Computed values

RPA@PBEsol gives FeCSi (C2/m) (ferromagnetic order) (remark: doubtful: it includes the strain energy of another functional's geometry) a formation energy of 0.3 eV per atom.